Computed values

Compound; Symmetry; Case; Method; Remark; Result
(110)-oriented tetragonal Ni-Cu-Al compound NiCu2Al3 surface; P4/mmm; slab thickness = 10.4 Å; HSE03; -; vacuum work function 4.65 eV
inverse perovskite Ba3PbO; -; -; GGA-PBEsol; -; computed gap between the highest occupied and lowest unoccupied levels 0.000 eV
triclinic beryllium zinc mercury telluride BeZnHg3Te5; P1; -; GGA-PBEsol; -; volume per atom 30.2 Å^3/atom
(111)-oriented cubic nickel indium nitride Ni6In2N surface; Fm-3m; slab thickness = 4.3 Å; r²SCAN; -; "⟨dNN⟩ 2.076 Å; slab thickness between the outermost nuclei 2.953 Å; shortest interatomic distance d_min 1.891 Å"
(110)-oriented tetragonal Hf-Ta-Au compound Hf2TaAu surface; P4/mmm; slab thickness = 11.8 Å; SG4; -; near-Fermi-level density of states (DOS, window half-width ≈ 0.2 eV) 0.931 states/eV per atom
hexagonal niobium nickel indium carbide Nb4NiInC2; P-6m2; -; PBEsol+DMFT; -; "long-time d-shell moment in the paramagnet (maximum over sites) 0.092 μB; largest equal-time local magnetic moment of any d shell 1.703 μB"
monoclinic titanium manganese telluride Ti2MnTe6; C2/m; -; rVV10; -; bulk modulus 32 GPa
hexagonal Co-Pd compound Co3Pd2; P-6m2; -; SOGGA; -; "near-Fermi-level density of states (DOS, window half-width ≈ 0.4 eV) 1.085 states/eV per atom; spin polarisation near the Fermi level -57.12 %; highest spin magnetic moment among all atomic sites 1.999 μB"
Sc4As2PSe; P2/m; -; PET-MAD-S 1.6 (machine-learned potential); -; volume per atom 20.1 Å^3/atom
hexagonal Sc4CuC2Sb; P-6m2; neutral vacancy on the Sc sublattice (V_Sc) (site 2 of 2), periodic cell with 32 atoms; HSE; -; near-Fermi-level density of states (DOS, window half-width ≈ 0.4 eV) 0.286 states/eV per atom
hexagonal zirconium iridium arsenide ZrIrAs; P-6m2; -; r²SCAN; -; "near-Fermi-level density of states (DOS, window half-width ≈ 0.2 eV) 0.183 states/eV per atom; average band velocity magnitude at EF 4.536 10⁵ m/s"
(010)-oriented orthorhombic gallium aluminum sulfide GaAlS3 surface; Pnma; slab thickness = 5.3 Å; GGA-PBEsol; -; ionization potential (IP) 6.38 eV
V3CoNi2; P4/mmm; (101) surface, 9.8 Å film; HSE; -; vacuum work function 4.32 eV
Ag3Al5; Cm; (010) surface, 7.3 Å film; BEEF-vdW; doubtful: it includes the strain energy of another functional's geometry; surface energy γ 0.96 J m-2
triclinic HgZnC4N4Se4; P1; neutral vacancy on the C sublattice (V_C), periodic cell with 28 atoms; r²SCAN; doubtful: it relaxed to a cell whose proportions differ from the given one's by over 8%; "net spin magnetisation per cell 2 μB; highest spin magnetic moment among all atomic sites 0.890 μB"
monoclinic hafnium titanium selenide HfTiSe4; P2/m; -; r²SCAN; -; near-Fermi-level density of states (DOS, window half-width ≈ 0.4 eV) 0.186 states/eV per atom